Calculated properties

Calculations on cubic BKMgO$_{3}$ (P2$_{1}$3, #198) with DFT (r2SCAN) yield an energy of formation of -2.63 eV/atom.
With DFT (r2SCAN), we obtain for monoclinic BrCLa (C2/m, #12) a density of 4.86 g/cm³, an energy above competing phases of 21 meV/atom, a cohesive energy of 5.62 eV/atom and a states at Fermi level of 0.38 per eV per atom.
With hybrid DFT (HSE06), we obtain for BeCN2 (I-4m2) a net moment of 0.00 μB/atom.
Calculations on rhombohedral CsGeBr3 (R3m) with r²SCAN+rVV10 yield a volume of 34.8 Å³/atom.